Calculated properties

Crystal; System; Method; Remark; Result
reaction Ru(cod)(CO)3* → Ru(CO)3* + cod* on Ru(0001); cod: 1,5-cyclooctadiene; RPBE//rev-vdW-DF2; -; saddle-point energy with respect to the gaseous reactant 0.88 eV
the reaction MoO2Br2* → MoOBr2* + O* on Mo(110) precovered with 10.7 Si per nm²; 1.12 nm² cell; RPBE//rev-vdW-DF2; "the barrier may be far too high, as the path may not begin at the reactant's lowest pose; only an estimate, as no saddle converged"; "saddle-point energy with respect to the gaseous reactant 0.16 eV; ΔE_a,app (covered − clean), with gas-phase reference states 3.14 eV"